1. Ti2CAs (space group R3m): GGA-PBEsol (remark: without LO-TO splitting) highest Γ-point phonon frequency 614 cm-1
2. Cd2InN (space group R-3m): SevenNet-l3i5 (machine-learned potential) (remark: without LO-TO splitting) highest Γ-point phonon frequency 307 cm-1